Q: What does PBEsol give for a neutral Y-on-Ga antisite (8-fold site) in YRh4NiGa2 in P4/mmm (32-atom cell)?
A: The density of states within about 0.4 eV of the Fermi level is 0.774 states/eV per atom, the spin polarisation near the Fermi level is -24.05 %, the net spin moment of the cell is 4.432 μB and the largest spin moment on one atom is 0.590 μB.

Q: What does r2SCAN give for the (0001) surface of Mg4Pt2Ag in R-3m (14.2 Å film)?
A: The mean distance to the nearest neighbour is 2.683 Å, the distance between the film's outermost nuclei is 12.54 Å and the shortest distance between two atoms is 2.661 Å.

Task: estimate the HSE06 result for the (100) surface of Cs2TiClBr5 in I4mm (3.7 Å film).
Answer: theoretical smallest direct gap 3.030 eV

Task: estimate the PBEsol result for monoclinic yttrium scandium nitride (YSc4N5) in #12.
Answer: bulk modulus 202 GPa

Task: estimate the SevenNet-l3i5 (machine-learned potential) result for Ca2PtP in Amm2.
Answer: shear modulus (Hill average) 28.84 GPa, Young's modulus (Hill average) 75.42 GPa, Poisson's ratio (Hill average) 0.308, longitudinal speed of sound in a polycrystal 4.308 km/s, transverse speed of sound in a polycrystal 2.271 km/s and elastic Debye temperature 266.9 K

Q: What does M06-SX give for tetragonal YSi2?
A: The density of states within about 0.4 eV of the Fermi level is 0.339 states/eV per atom.

Task: estimate the LDA result for hexagonal zirconium nickel antimonide (Zr5NiSb3) in #193.
Answer: density of states within about 0.4 eV of the Fermi level 0.685 states/eV per atom

Q: What does PBEsol give for the (010) facet of orthorhombic ordered Mg0.5Cd0.5S in #26 (film thickness 7.0 Å)?
A: The ionization energy is 6.44 eV.